At the ωB97M-V//PBE0-D3(BJ) in PySCF level, the gas-phase reaction Ir(EtCp)(C2H4)2 + NH3 → Ir(NH2)(C2H4)2 + EtCpH (remark: not checked against measurements; the saddle lies below the separated products; the barrier from the reactants' complex may be much higher) shows an activation enthalpy at 298 K (one step, from separated reactants) of 164.0 kJ/mol.
According to harmonic transition-state theory on optB88-vdW//rev-vdW-DF2, the decomposition of surface-bound CH$_{3}$N(CH$_{3}$)CH$_{2}$C(CH$_{2}$)O to surface-bound CH$_{3}$N(CH$_{3}$)CHC(CH$_{2}$)O and hydrogen adatom on Cu(111) (remark: the same calculation in rev-vdW-DF2 missed its lab check on barriers) has a log10 of the forward rate constant in s⁻¹ (200 °C) of 6.3, a log10 of the forward rate constant in s⁻¹ (300 °C) of 7.7, a log10 of the forward rate constant in s⁻¹ (400 °C) of 8.8 and a log10 of the backward rate constant in s⁻¹ (300 °C, per site at unit coverages) of 9.6.
According to LDA, HfO$_{2}$ in the polar orthorhombic Pca2₁ phase with Al on 12.5% of the cation sublattice, layered by filling adjacent cation planes ⊥ b in turn, and charge-compensating vacancies on 3.12% of O sites (stress-free, Hf28Al4O62 cell) (remark: not checked against measurements) has a theoretical band gap (counting any defect levels) of 3.95 eV.
At the rev-vdW-DF2 level, SiH3 adsorbed on Si-terminated NiSi2(111) precovered with 3.3 (EtCp) per nm² (1.54 nm² cell) (remark: the layer has a lower arrangement that the search missed; the search may have missed a lower arrangement of the layer) shows a net Bader charge on the adsorbate of 0.02 e, a work function change on adsorption of 0.11 eV and a highest harmonic wavenumber of the adsorbate of 2154 cm-1.
According to LDA, Al-doped polar orthorhombic Hf$_{0.5}$Zr$_{0.5}$O$_{2}$ (Pca2₁) with Al on 6.25% of cation sites and charge-compensating vacancies on 1.56% of O sites ((001) film at +1% biaxial strain, one quasi-random Hf15Zr15Al2O63 cell) (remark: not checked against measurements) has a lattice constant a of 5.230 Å, a lattice constant b of 5.027 Å and a lattice constant c of 4.972 Å.
At the r²SCAN level, Fe replacing Al (Fe$_\text{Al}$) in MgAl$_{2}$O$_{4}$ spinel shows a distance from the Fe atom to its nearest neighbour, O (charge +1) of 1.90 Å, a displacement of the Fe atom from the lattice site (charge +1) of 0.00 Å, a distance from the Fe atom to its nearest neighbour, O (charge -1) of 2.08 Å and a displacement of the Fe atom from the lattice site (charge -1) of 0.00 Å.
At the PBE0-D3(BJ) on r2SCAN+rVV10 geometries level, one CH4 molecule in amorphous SiOCN with 11 at.% H (Si$_{40}$O$_{40}$N$_{18}$C$_{10}$H$_{14}$ model) (at one cell's lowest site, centred 2.79 Å from the nearest atom of the undisturbed glass, closest contact H to H 2.25 Å) (remark: not checked against measurements; the glass is a bond-switching model) shows a solution energy (from the free gas, negative if bound) of -0.41 eV.
According to rev-vdW-DF2, Rh(CH$_{2}$CHCH$_{2}$)$_{2}$(ads) → Rh(CH$_{2}$CHCH$_{2}$)(CH$_{2}$CHCH)(ads) + H(ads) on RhAl(110) with mixed Al/Rh termination (remark: this method missed its lab check) has an activation barrier from the adsorbed reactant of 0.44 eV.